Simulation summary

Within rVV10, TaNb3CN3 [Pmm2] (+0.5% uniaxial strain along [001]) is found to have a near-Fermi-level density of states (DOS, window half-width ≈ 0.2 eV) of 0.375 states/eV per atom.
WRu₄Ir [Amm2] (-3.6% strain along [100], no Poisson relaxation) was studied in PBEsol, where its near-Fermi-level density of states (DOS, window half-width ≈ 0.2 eV) equals 0.780 states/eV per atom, its strain energy equals 41.20 meV atom⁻¹ and its applied uniaxial stress (σ > 0 for tension) equals -27.52 GPa.
Within PBE, MnP-type nickel germanide ([010] axis strained uniaxially by +1%) is found to have a near-Fermi-level density of states (DOS, window half-width ≈ 0.2 eV) of 0.303 states/eV per atom, a strain energy of 0.480 meV atom⁻¹ and an applied uniaxial stress (σ > 0 for tension) of 1.053 GPa.
Within optB88-vdW, AuAg₇InSn [Pm] ([001] axis strained uniaxially by +0.8%) is found to have a near-Fermi-level density of states (DOS, window half-width ≈ 0.2 eV) of 0.309 states/eV per atom.
Nb₆PbGe [P6̄m2] (fixed V₆PbGe cell) was studied in TPSS, where its near-Fermi-level density of states (DOS, window half-width ≈ 0.2 eV) equals 0.961 states/eV per atom.
Within PBE, TaNbGe₂ [R3̄m] is found to have a near-Fermi-level density of states (DOS, window half-width ≈ 0.2 eV) of 0.678 states/eV per atom, an average band velocity magnitude at EF of 4.491 10⁵ m/s, an orientationally averaged unscreened plasma frequency of 4.780 eV, an ab-plane unscreened plasma frequency of 4.910 eV, a free-carrier plasma energy in the c direction of 4.511 eV and a ρ0λ averaged over transport directions of 11.27 10⁻¹⁶ Ω m².
CoCuAl₂ [R3m] (ε_biax = +1% in the (101̄0) plane) was studied in PBE, where its near-Fermi-level density of states (DOS, window half-width ≈ 0.2 eV) equals 0.759 states/eV per atom, its average band velocity magnitude at EF equals 3.133 10⁵ m/s, its spin polarization near EF equals -48.10 %, its maximum local spin moment equals 1.089 μB, its strain energy equals 1.291 meV atom⁻¹ and its average in-plane stress (σxx + σyy)/2 (tensile > 0) equals 1.587 GPa.
SiSn [P3m1] (ε_biax = +3% in the (0001) plane) was studied in WC, where its near-Fermi-level density of states (DOS, window half-width ≈ 0.2 eV) equals 0.145 states/eV per atom.
PtPdSi₂ [Pmn2₁] ([100] axis strained uniaxially by -1.5%) was studied in PBE, where its near-Fermi-level density of states (DOS, window half-width ≈ 0.2 eV) equals 0.286 states/eV per atom, its strain energy equals 0.949 meV atom⁻¹ and its applied uniaxial stress (σ > 0 for tension) equals -1.309 GPa.
VTiSi₂ [Cmmm] was studied in PW91, where its near-Fermi-level density of states (DOS, window half-width ≈ 0.2 eV) equals 0.655 states/eV per atom.
RuRhCo₂ [P4/mmm] was studied in PBE, where its near-Fermi-level density of states (DOS, window half-width ≈ 0.2 eV) equals 1.408 states/eV per atom, its average band velocity magnitude at EF equals 3.472 10⁵ m/s, its spin polarization near EF equals -9.78 % and its maximum local spin moment equals 1.044 μB.
Within PBEsol, Cd₄MnSe₅ [R3m] (external pressure of 4 GPa) (remark: doubtful: the average over energy may be far from the value at the Fermi level itself, and can even change the other way) is found to have a near-Fermi-level density of states (DOS, window half-width ≈ 0.2 eV) of 0.019 states/eV per atom.
Within rSCAN, a sheet of TaSnS3Se (+1% biaxial strain in its plane) is found to have a near-Fermi-level density of states (DOS, window half-width ≈ 0.2 eV) of 0.354 states/eV per atom.
KTiPCl [R3m] was studied in TPSS (remark: doubtful), where its near-Fermi-level density of states (DOS, window half-width ≈ 0.2 eV) equals 0.396 states/eV per atom and its spin polarization near EF equals 95.86 %.
Within LDA, LiSbS₂ [Pmmm] (external pressure of 2 GPa) is found to have a near-Fermi-level density of states (DOS, window half-width ≈ 0.2 eV) of 0.445 states/eV per atom and an average band velocity magnitude at EF of 4.894 10⁵ m/s.
Within PBEsol, HfAl [P-6m2] is found to have a near-Fermi-level density of states (DOS, window half-width ≈ 0.2 eV) of 1.054 states/eV per atom and an average band velocity magnitude at EF of 3.752 10⁵ m/s.
Within rSCAN, TiTlAlAs₂ [P4̄m2] is found to have a near-Fermi-level density of states (DOS, window half-width ≈ 0.2 eV) of 0.703 states/eV per atom.
Within PBEsol, Ca₂TiMnO₆ [P4/mmm] (remark: not the ground state; doubtful) is found to have a near-Fermi-level density of states (DOS, window half-width ≈ 0.2 eV) of 0.067 states/eV per atom and a spin polarization near EF of 97.69 %.
LaPdGa₂ [Cmmm] ([001] axis strained uniaxially by -2%) was studied in PBE, where its near-Fermi-level density of states (DOS, window half-width ≈ 0.2 eV) equals 0.646 states/eV per atom, its strain energy equals 2.904 meV atom⁻¹ and its applied uniaxial stress (σ > 0 for tension) equals -1.717 GPa.
Cu₄SnAs [P4mm] was studied in LDA, where its near-Fermi-level density of states (DOS, window half-width ≈ 0.2 eV) equals 0.302 states/eV per atom.
Ru7Ni [P4/mmm] was studied in WC, where its near-Fermi-level density of states (DOS, window half-width ≈ 0.2 eV) equals 1.903 states/eV per atom.
BaAl₄ [I4/mmm] was studied in r²SCAN+rVV10, where its near-Fermi-level density of states (DOS, window half-width ≈ 0.2 eV) equals 0.243 states/eV per atom.
CaMn₅Ir₂ [Amm2] was studied in LAK, where its near-Fermi-level density of states (DOS, window half-width ≈ 0.2 eV) equals 0.562 states/eV per atom, its spin polarization near EF equals -41.08 % and its maximum local spin moment equals 3.980 μB.
Within PBE, LiCuH₂ [P4/mmm] is found to have a near-Fermi-level density of states (DOS, window half-width ≈ 0.2 eV) of 0.062 states/eV per atom.